Simulation summary

Mn2NiAuSb2 (space group R3m, No. 160), (11-20) facet, 6.4-Å-thick slab by PET-OMat-S (machine-learned potential) → surface energy 0.8 J/m²
Al2SeS (space group P-6m2), C substituting for Al (next to 1 Al and 3 S), 1 in 16 by LDA (remark: doubtful) → net spin moment of the cell 0.000 μB, largest spin moment on one atom 0.000 μB
Mo3Ru3Co (space group R3m, No. 160), (11-20) facet, 4.0-Å-thick slab by GGA-PBEsol → net moment 0.2 μB per atom
Ba2HF3 (space group R3m, No. 160), (11-20) facet, 8.7-Å-thick slab by GGA-PBEsol → electron affinity 0.7 eV
AlInGa2O6 (space group P-3m1, No. 164) by GGA-PBE → volume 11 Å³ per atom
hexagonal La2O3 (space group P-3m1, No. 164) by HSE06@PBE → calculated band gap 5.7 eV [lab value: band gap 5.4 eV]
face-centered cubic Sn, neutral tin vacancy (V_{Sn}), supercell size: 27 atoms by GGA-PBE (remark: doubtful) → density of states within about 0.4 eV of the Fermi level 0.611 states/eV per atom
PtZnGa2Al2 (space group R3m, No. 160), (010) facet, 4.2-Å-thick slab by GGA-PBEsol → density of states within about 0.2 eV of the Fermi level 0.439 states/eV per atom
LiFe2ZnAs2 (space group P4mm), Cu substituting for Li, 1 in 4 by r²SCAN → density of states within about 0.4 eV of the Fermi level 0.548 states/eV per atom
CoPtNi (space group P3m1, No. 156), neutral nickel-site vacancy (V_{Ni}), 27-atom cell, μi = μi(pure element) by MACE-MPA-0 (machine-learned potential) → defect formation energy 1.5 eV
SnPtS2Se2 (space group Pm, No. 6), atomically thin sheet, 2-layer-thick film by PBE+D3(BJ) (remark: doubtful) → ionization potential 5.3 eV
ordered Mg0.5Zn0.5O (space group P4/mmm, No. 123), (110) facet, 8.5-Å-thick slab by HSE06@PBE → calculated band gap 3.0 eV [lab value: Mg0.5Zn0.5O (alloy): band gap 4.5 eV (film, metastable solid solution)]